First-principles data

Formula & System & Theory & Remark & log10 of the rate constant in s⁻¹ from the start of the path at 400 °C & log10 of the rate constant in s⁻¹ from the start of the path at 600 °C & log10 of the rate constant in s⁻¹ from the start of the path at 800 °C & log10 of the rate constant in s⁻¹ from the start of the path at 1000 °C \\
\hline
otherwise H-covered Si(001)-2×1 with unrebonded SB steps & reaction AsH2* + H* → AsH* + H2(g) (elimination from an adsorbed fragment; the group's H leaves with the other site's H, and its As atom bonds to that site) at two neighbouring atoms of a step's edge (Si-AsH2 and Si-H), 4.73 nm² cell & transition-state theory on rev-vdW-DF2//r²SCAN+rVV10 & not checked against measurements & 0.4 & 3.5 & 5.5 & 6.9 \\